Simulation summary

RPBE//rev-vdW-DF2 run on the reaction SiH3N(CH3)2* → N(CH3)2* + SiH3* on Si-terminated tetragonal MoSi2(112) precovered with 8.1 CO per nm², 1.24 nm² cell (remark: the layer has a lower arrangement that the search missed; the surface itself rearranges; counts from the reactant's rearranged layer; the top may be too high, as its layer is in a higher form than the reactant's; may include a further rebuilding of the surface; it binds differently on the clean surface) finished: energy of the transition state less that on the clean surface, both relative to the gas = 3.68 eV